Ni9Hf2Ge (P4/mmm)
functional: r2SCAN
magnetization M: 0.00 μB/atom

YBiS3 (Pnma)
functional: r2SCAN
magnetization M: 0.00 μB/atom

Fe4Ti3O12 (P1)
functional: r2SCAN+U
magnetization M: 0.00 μB/atom

RbSc3In3(NO2)F20 (P1)
functional: r2SCAN
magnetization M: 0.00 μB/atom

BaCs4I6 (R-3c)
functional: SCAN
magnetization M: 0.00 μB/atom

CoMnNb2Si2 (Pmc2_1)
functional: r2SCAN
magnetization M: 0.00 μB/atom

YZrIrO6 (Pna21)
functional: r2SCAN
magnetization M: 0.00 μB/atom

Ga5NiSr2Si (Cmcm)
functional: PBEsol
magnetization M: 0.00 μB/atom

RuZr2O6 (P4_2/mnm)
functional: r2SCAN
magnetization M: 0.00 μB/atom

alpha-aluminum oxide
functional: r2SCAN+rVV10
magnetization M: 0.00 μB/atom

FeK4Te3 (Pnma)
functional: r2SCAN
magnetization M: 0.00 μB/atom

W2TiCoS6 (P3m1)
functional: r2SCAN+rVV10
magnetization M: 0.00 μB/atom

Al2Na26P6Te7 (P-3)
functional: SCAN
magnetization M: 0.00 μB/atom

BaTe2O7 (Cmcm)
functional: r2SCAN
magnetization M: 0.00 μB/atom

Cu2Bi2O5 (Ibam)
functional: r2SCAN+rVV10
magnetization M: 0.00 μB/atom

WBaC2 (Pbca)
functional: r2SCAN+rVV10
magnetization M: 0.00 μB/atom

Ca2SrBaSi2 (Pmc2_1)
functional: r2SCAN
magnetization M: 0.00 μB/atom

TiGe3N5 (R-3m)
functional: r2SCAN
magnetization M: 0.00 μB/atom

FeLi2F4 (Fdd2)
functional: r2SCAN+U
magnetization M: 0.00 μB/atom

LaGaO2 (P21/m)
functional: r2SCAN
magnetization M: 0.00 μB/atom

Sb2B4O12C2 (P2_1/c)
functional: r2SCAN+rVV10
magnetization M: 0.00 μB/atom

CuSrO2 (P4_2/mmc)
functional: r2SCAN+U
magnetization M: 0.00 μB/atom

Rh2Ti3 (P4/mmm)
functional: r2SCAN
magnetization M: 0.00 μB/atom

KMnMoO4F (Pna21)
functional: r2SCAN
magnetization M: 0.00 μB/atom